compound & symmetry & case & functional & strain energy [meV/atom] & mean in-plane stress σ$_∥$ (positive = tensile) [GPa] \\
\hline
h-BN & P6$_3$/mmc & under biaxial strain of +2% in the (0001) plane, other dimensions fixed & LDA & 23.31 & 20.86 \\